DFT results

Task: estimate the rev-vdW-DF2 result for the reaction SiH3OC(CH3)(CHC(CH3)(O))* → SiH2OC(CH3)(CHC(CH3)(O))* + H* on Ir(100) (remark: it probably has a faster way to split; the saddle is mainly another motion than the bond's breaking).
Answer: Si-H distance in the transition state (breaking bond) 1.49 Å, magnitude of the transition state's imaginary frequency (rigid slab) 31 cm-1, net Bader charge on the adsorbate in the transition state -0.37 e and zero-point correction to the forward barrier -0.01 eV